With r2SCAN, we obtain for LaIr₂Zn₃ [P6/mmm, hexagonal] an average La Bader charge of 1.58 e, an average Ir Bader charge of -1.14 e and an average Zn Bader charge of 0.23 e.
With r2SCAN, we obtain for Sc₂IrAg [Fm3̄m, cubic] an average Sc Bader charge of 1.60 e, an average Ir Bader charge of -2.24 e and an average Ag Bader charge of -0.95 e.
With r2SCAN, we obtain for YNiPd₂Ga₄ [R3̄m, rhombohedral] an average Y Bader charge of 1.70 e, an average Ni Bader charge of -0.31 e, an average Pd Bader charge of -0.89 e and an average Ga Bader charge of 0.10 e.
Calculations on K3Pa2NpN6 [C2/m] with r2SCAN yield an average K Bader charge of 0.77 e, an average Pa Bader charge of 2.51 e, an average Np Bader charge of 2.23 e and an average N Bader charge of -1.59 e.
Calculations on Cs₂ScU₃O₁₂ [R3̄m, rhombohedral] with r2SCAN yield an average Cs Bader charge of 0.92 e, an average Sc Bader charge of 2.16 e, an average U Bader charge of 3.03 e and an average O Bader charge of -1.09 e.
Calculations on Sr₃Rh₃P [C2/m, monoclinic] with r2SCAN yield an average Sr Bader charge of 1.28 e, an average Rh Bader charge of -1.09 e and an average P Bader charge of -0.57 e.
With r2SCAN, we obtain for SrAg [Pnma, orthorhombic] an average Sr Bader charge of 1.28 e and an average Ag Bader charge of -1.28 e.
With r2SCAN, we obtain for FeNi₂Pt [I4̄m2, tetragonal] an average Fe Bader charge of 0.73 e, an average Ni Bader charge of 0.09 e and an average Pt Bader charge of -0.91 e.